DFT results

Cs2MnTe2 (Ibam) by LDA -> largest spin moment on one atom 4.218 μB
Ce2YScO6 (P3m1), at 4 GPa by PBEsol -> largest spin moment on one atom 0.879 μB
Fe₄SiO₈ (P1̄) by PBE+U -> largest spin moment on one atom 4.300 μB
potassium vanadium aluminum oxide (KVAl₁₀O₁₇) (Cm) by PBE+U -> largest spin moment on one atom 1.890 μB